DFT results

Within HSE06, tetragonal TiZrGe (P4/nmm) is found to have an average volume per atom of 18.0 A^3/atom.